Computed values

Calculations on cubic AuZr3N (space group Pm-3m) with DFT-r2SCAN yield a formation energy from the elements of -1.07 eV/atom.

Calculations on orthorhombic Sn5Pt3Eu2 (space group Cmc21) with DFT-r2SCAN yield an avg. Bader charge (Eu) of 1.33 e, an avg. Bader charge (Pt) of -1.41 e and an avg. Bader charge (Sn) of 0.31 e.

Calculations on Ba4ZnAl3 (space group Pmm2) with DFT-r2SCAN yield a net magnetization of 0.16 μB per atom.

With r2SCAN shifted to the HSE06 gap, we obtain for orthorhombic ReBaH9 (space group Cmcm) a refractive index n (λ → ∞) of 1.92, a high-frequency dielectric constant of 3.69, a n at 589 nm of 1.96, a birefringence in the long-wavelength limit of 0.039, a birefringence at 589 nm of 0.043 and a reciprocal dispersive power of 34.

Calculations on Cs2LiSnBr5 (space group Cmc21) with r2SCAN+rVV10 yield a VBM-referenced center of mass of the occupied Br 4p partial DOS of -1.82 eV.

With r2SCAN+rVV10, we obtain for Tl6TaVS8 (space group P-43m) a main component Vzz of the EFG tensor at Ta of 0.00 ×10²¹ V/m² and a main component Vzz of the EFG tensor at V of 0.00 ×10²¹ V/m².

With DFT-r2SCAN, we obtain for VMnRuZn (space group F-43m) a dip position in the reflection spectrum of 490 nm and a reflectance at the dip minimum of 50 %.

With r2SCAN+rVV10 shifted to the HSE06 gap, we obtain for C34H32N4O8Zn2 (space group P-1) a refractive index n for 589 nm light polarised at 23° to the c axis of 1.63, a n (λ = 589 nm, E at 21° to b) of 1.80 and an index of refraction for 589 nm light polarized perpendicular to the bc-plane of 1.86.

With DFT-r2SCAN, we obtain for V5WRu2 (space group I4/mmm) an average volume per atom of 13.5 Å³/atom.

With DFT-r2SCAN, we obtain for orthorhombic CuGd2RbS4 (space group Cmcm) an average gadolinium spin moment with its induced spin polarisation included of 7 μ_B.

Calculations on monoclinic GaCs6Sb3 (space group P21/m) with r2SCAN+rVV10 yield a number of electrons in occupied 5p states per Cs atom of 6.0, a VBM-referenced center of mass of the occupied Cs 5p partial DOS of -9.91 eV, a number of electrons in occupied 4s states per Ga atom of 1.2, a VBM-referenced center of mass of the occupied Ga 4s partial DOS of -6.17 eV, a number of electrons in occupied 4p states per Ga atom of 2.1 and a number of electrons in occupied 5s states per Sb atom of 1.7.

With DFT-r2SCAN, we obtain for Ag2Se (space group Fm-3m) a g(EF) of 0.019 per eV per atom.